Within harmonic transition-state theory on rev-vdW-DF2, ethylcyclopentadienyl dissociation to cyclo[C(CHCH₃)CHCHCHCH] + H (all species adsorbed on Co(0001)) (remark: this method missed its lab check on barriers) is found to have a log10 k_fwd (s⁻¹) at 200 °C of 9.5, a log10 k_fwd (s⁻¹) at 300 °C of 10.0, a log10 k_fwd (s⁻¹) at 400 °C of 10.5 and a lg(k_rev/s⁻¹) at 300 °C, site-normalised, unit coverages of 7.8.

Within RPBE//r2SCAN+rVV10, the etch step *ZrF4 + *O + HF(g) + HF(g) → *ZrF4-F + *O-H + HF(g) (HF splitting its H-F bond over ZrF4 and O, with a second HF as the proton's relay) on fluorinated monoclinic ZrO2(-111), with 18.0 F per nm² (at a site with one Zr that starts bonded to O at 1.97, O at 1.99, O at 2.24, F at 2.02, F at 2.07, F at 2.16 and F at 2.36 Å, 1.33 nm² cell) (remark: not checked against measurements; the surface is metastable, as it has a lower form) is found to have an activation energy from the adsorbed state of 1.43 eV, an E(TS) − E(separated reactants) of 1.22 eV, a backward activation energy E_a,b (adsorbed products as reference) of 0.05 eV and a ΔE_overall (maximum of later-state minus earlier-state energy, incl. desorption) of 1.49 eV.

Ir replacing Hf in baddeleyite-type hafnium oxide (net spin moment: 1 μB for charge 0, 0 μB for charge -1) was studied in HSE06 (remark: the host also self-traps holes; such energies were too low in their lab check), where its vertical optical emission energy, defect to valence band, charge -1 before capture equals 1.76 eV and its Franck-Condon photoionization energy for hole release from charge 0 equals 3.48 eV.

a free pair of neutral potassium and platinum atoms (lowest electronic state found, relative to the separated-atom limit) was studied in scalar-relativistic PBE0 (remark: not checked against measurements; lacks spin-orbit coupling, which matters here), where its interatomic potential at 1.6 Å equals 7.519 eV, its interatomic potential at 1.8 Å equals 1.711 eV, its interatomic potential at 2 Å equals -0.495 eV and its interatomic potential at 2.2 Å equals -1.318 eV.

the gas-phase ion-pair formation e⁻ + RuHF2 → RuHF⁺ + F⁻ + e⁻ was studied in ωB97M-V//ωB97X-D3(BJ) (remark: not checked against measurements), where its 0 K thermochemical limit for the reaction equals 10.36 eV.

the gas-phase dissociative electron attachment e⁻ + Sn(OH)(acac) → Sn(OH) + acac⁻ (acac: acetylacetonato) was studied in r2SCAN-D4//ωB97X-D3(BJ) (remark: not checked against measurements), where its 0 K thermochemical limit for the reaction equals 1.18 eV.

Within r2SCAN+rVV10, one Mn adatom on a free-standing one-layer h-BN sheet with a single B vacancy whose 3 rim atoms are O in place of the host atoms (remark: not checked against measurements; assumes that the spin changes freely) is found to have a penetration barrier through the sheet from the landing site of 2.53 eV.

Within HSE06 on r2SCAN geometries, a Ga atom (bonded to 4 O; 2.08 Å from the defect) at an O vacancy holding one H (charge -1; as H on metal; the missing O was bonded to 1 In, 2 Ga and 1 Zn; nearest metals Zn at 1.5 Å, Ga at 1.8 Å, Ga at 2.1 Å, Zn at 2.6 Å and In at 3.6 Å) in amorphous oxide with a metal composition of In:Ga:Zn = 2:3:1 (remark: such values missed their lab check; a learned potential made the glass; metals trap two of the electrons, and in HSE06 such forms are almost never as stable as charge +1; the sign means little, as η is near 1) is found to have a ⁷¹Ga NMR quadrupolar coupling parameter C_Q of -26.1 MHz.

the reaction O3* → O2* + O* on Rh(211) was studied in r2SCAN+rVV10//rev-vdW-DF2 (remark: not checked against measurements; the slab's lower magnetic state isn't used), where its ΔE_r (each adsorbed species calculated separately) equals -2.96 eV.

Within ωB97M-V/C-PCM//B3LYP-D4, aqueous Ge-O scission with OH⁻ as the etching species (Ge(OH)₂F-OGe(OH)₃ cluster for GeO₂) (3 additional explicit water molecules, 1 M etchant, associative mechanism) (remark: this method missed its lab check) is found to have a Gibbs free energy of association of the separated reactants into the reactant complex at 25 °C of -42.0 kJ mol⁻¹, a G(TS1) − G(separated reactants) for Ge–O bond formation with H transfer at 25 °C of -26.9 kJ mol⁻¹, a Gibbs free energy of the intermediate (adduct) relative to the separated reactants at 25 °C of -88.5 kJ mol⁻¹, a Gibbs energy at 25 °C of the second transition state, where the germanium–oxygen bond breaks, referenced to infinitely separated reactants of -27.9 kJ mol⁻¹ and a Gibbs energy ΔG of the post-reactive complex relative to the reactants at infinite separation (25 °C) of -72.6 kJ mol⁻¹.

Within r2SCAN+rVV10, the etch step (*Ge)(*GeH)2GeH + HF(g) → (*Ge)(*GeH)2GeF + H2(g) (HF replacing H) on Ge(110), with one H on each top Ge atom (1.36 nm² cell) (remark: this method missed its lab check on barriers) is found to have an activation energy from the adsorbed state of 1.39 eV, an E(TS) − E(separated reactants) of 1.24 eV and a backward activation energy E_a,b (adsorbed products as reference) of 1.70 eV.

An O atom (bonded to 2 In and 2 Zn; 3.82 Å from the defect) at an O vacancy holding two H (charge +2; as one H on metal and a hydroxyl; the missing O was bonded to 1 In, 1 Ga and 1 Zn; nearest metals Ga at 1.8 Å, In at 2.1 Å, Zn at 2.6 Å, Ga at 3.1 Å and Zn at 3.8 Å) in low-density amorphous InGaZnO₄ (4.75 g/cm³) was studied in HSE06 on r2SCAN geometries (remark: such values missed their lab check; a learned potential made the glass), where its ¹⁷O NMR quadrupolar coupling parameter C_Q equals -3.77 MHz.

CH₂CO_ads on molybdenum (321) was studied in rev-vdW-DF2 (remark: this method missed its lab check), where its energy of adsorption (negative = exothermic) equals -3.00 eV and its formation energy (gas-phase references: CH₄, H₂O, H₂) equals 0.86 eV.

the gas-phase reaction e + OsI₂ → OsI + I⁺ + 2e was studied in B2GP-PLYP-D3(BJ)//ωB97X-D3(BJ) (remark: not checked against measurements; includes a large, rough spin-orbit shift), where its 0 K thermochemical limit for the reaction equals 13.34 eV.

Within r2SCAN+rVV10, the reaction GeH2* → GeH* + H* (decomposition of an adsorbed fragment; the group's H moves to a surface Ge atom that is two bonds from its site) bridging the two atoms of one dimer (Ge and Ge) on otherwise adsorbate-free Si(001)-(2×1) capped by one monolayer of Ge (2.36 nm² supercell) (remark: this method missed its lab check on barriers; a lower path may exist; a state with two lone dangling bonds may have a lower, spin-polarized form) is found to have an E_a of 1.04 eV and an activation energy for the back reaction of 1.12 eV.

gaseous Mg(NEt2)(OH) (name: (diethylamido)(hydroxo)magnesium) was studied in PBE0-D3(BJ)//ωB97X-D3(BJ) (remark: not checked against measurements), where its IP_vert equals 7.26 eV, its adiabatic ionization energy (AIE) equals 7.04 eV, its adiabatic electron affinity equals 0.36 eV and its first VDE of the corresponding monoanion equals 1.09 eV.

CH₂CHCH₂-precovered (6.3 nm⁻²), Si-terminated CoSi₂(111) with adsorbed SiH₃SiH₂ (supercell area of 1.12 nm²) was studied in optB88-vdW//rev-vdW-DF2 (remark: the same calculation in rev-vdW-DF2 missed its lab check on clean surfaces; the surface itself rearranges; the layer rearranges into a higher form than its reference, and a lower one may exist; the search may have missed a lower arrangement of the layer), where its energy of formation from SiH₄(g) and H₂(g) equals 0.62 eV.

Within r2SCAN+rVV10, the reaction RuO4 → RuO3* + O* at a full inhibitor layer of methanesulfonic acid (bound by MeSO3H → CH3SO3* + ½ H2; 5.4 per nm²), less one molecule per cell, on Cu (111), bare (surface cell area 1.48 nm²) (remark: the inhibitors move aside, over an unknown barrier; the reference layer relaxed to a lower form) is found to have a reacting Ru-O distance at the transition state of 2.78 angstrom, a reacting Ru-Cu distance at the transition state of 2.67 angstrom and a reacting O-Cu distance at the transition state of 1.88 angstrom.

Within LDA, CaTiO₃ with the perovskite structure ((111) film at +2% biaxial strain, space group Pc, pseudocubic axes a ≤ b ≤ c) (remark: not checked against measurements) is found to have a mean Ti polar displacement along the a axis of 0.017 angstrom, a site-averaged Ti polar displacement δ_b of 0.017 angstrom and a mean polar off-centring of titanium along the c axis of 0.045 angstrom.

the reactant complex of the gas-phase abstraction TaH3Cp2 + H → TaH2Cp2 + H2 (doublet state) was studied in r2SCAN-D4//ωB97X-D3(BJ) (remark: not checked against measurements; strong spin-orbit coupling is left out), where its enthalpy change from the free reactants at 298 K equals -3.2 kJ mol⁻¹.

Within PBEsol on rescaled r2SCAN geometries, Br trapped at a vacancy of Si in TiSi2 [Fddd] (Br next to 5 Ti and 9 Si, including the vacancy's formation, Br taken from Br2 gas, removed Si referred to the pure element) (remark: not checked against measurements) is found to have a solution energy without ZPE correction of 1.50 eV and a solution energy including r2SCAN zero-point energy of 1.52 eV.

the dissociative attachment process e + Si(O)H → O⁻ + SiH in the gas phase was studied in ωB97M-V//ωB97X-D3(BJ) (remark: not checked against measurements), where its 0 K thermochemical limit for the reaction equals 4.50 eV.

the product complex of the gas-phase ligand exchange TiF4 + AlI3 → TiF3I + AlFI2 (singlet) was studied in r2SCAN-D4//ωB97X-D3(BJ) (remark: not checked against measurements), where its enthalpy change from the free reactants at 298 K equals -104.9 kJ mol⁻¹.

The etch reaction AlF3(s) + 2 PMe3(g) → AlF3(PMe3)2(g) of solid AlF₃ [R-3c] was studied in ωB97M-V//r2SCAN+rVV10 (remark: only r2SCAN+rVV10 has a lab check's verdict), where its net reaction energy per atom removed equals 1.14 eV.

the reaction CH2C* → CH2* + C* on Al-terminated Al3Ta(110) was studied in harmonic transition-state theory on rev-vdW-DF2 (remark: this method missed its lab check on barriers), where its log10 k_fwd (s⁻¹) at 200 °C equals -5.7, its log10 k_fwd (s⁻¹) at 300 °C equals -2.4, its log10 k_fwd (s⁻¹) at 400 °C equals -0.1 and its lg(k_rev/s⁻¹) at 300 °C, site-normalised, unit coverages equals 5.0.

the formation of [Ce(H₂PO₄)(H₂O)₇]²⁺ from [Ce(H₂O)₈]³⁺ and H₂PO₄⁻ in aqueous solution with release of H₂O (ligand, in any protonation state: phosphate) was studied in PBE0-D3(BJ)/SMD//B3LYP-D4 with 12 explicit outer waters (remark: the same calculation in ωB97M-V/SMD missed its lab check; the method's mean absolute error on like measurements is 2.2 log units), where its log K for binding at 25 °C equals 2.3.

the CrO₂F₄²⁻ ion in water solution (geometry: octahedral, multiplicity: 1) was studied in ωB97M-V/SMD//B3LYP-D4 with no outer waters, where its lowest Cr–F Wiberg bond index equals 0.32, its largest Cr–F Wiberg bond order equals 0.48 and its chromium–oxo Wiberg bond order (WBO) equals 1.87.

the gas-phase reaction Pt(CO)3(py) → Pt(CO)3 + pyridine (py: pyridine) was studied in PBE0-D3(BJ), where its reactant Pt-N distance to the leaving group equals 2.458 angstrom, its total WMBO to the leaving ligand equals 0.11, its relaxed force constant of the dissociating bond equals 22 N/m, its Bader fragment charge of the leaving ligand before dissociation equals 0.11 e and its electronic dissociation energy with fragments kept at their geometries in the reactant equals 54 kJ mol⁻¹.

Within binary-encounter-Bethe (BEB) theory on Hartree-Fock orbitals with an ωB97M-V threshold, gaseous GeCl3(OtBu) (name: (tert-butoxy)trichlorogermane) (remark: not checked against measurements) is found to have a maximum total electron-impact ionization cross section of 22.6 Å² and a position of the maximum in the electron ionisation cross-section of 76 eV.

Within PBE0-D3(BJ)/SMD//B3LYP-D4, the splitting of the silicon–hydrogen bond of Si(GeH₃)₂F–H (a cluster mimicking SiGe) by solvent water (associative reaction in pure water with 3 more waters included explicitly) (remark: this method missed its lab check) is found to have a Gibbs free energy of association of the separated reactants into the reactant complex at 25 °C of 19.5 kJ mol⁻¹, a Gibbs free energy of the intermediate (adduct) relative to the separated reactants at 25 °C of 65.5 kJ mol⁻¹, a ΔG(separated reactants → TS2) for Si–H bond cleavage with transfer of H at 25 °C of 68.0 kJ mol⁻¹ and a Gibbs energy ΔG of the post-reactive complex relative to the reactants at infinite separation (25 °C) of -59.6 kJ mol⁻¹.

gaseous ReO3Br was studied in PBE0-D3(BJ), where its R(Re-O), central atom-ligand equals 1.686 angstrom, its R(Re-Br), central atom-ligand equals 2.369 angstrom, its intrinsic atomic orbital charge on the central Re equals 1.91 e and its QTAIM charge on the central Re equals 2.72 e.

a free pair of neutral chlorine and hafnium atoms (for the lowest-energy unrestricted determinant found) was studied in scalar-relativistic LDA (remark: unlike r2SCAN's), where its number of spin-up minus spin-down electrons with the atoms 1.2 Å apart equals 1.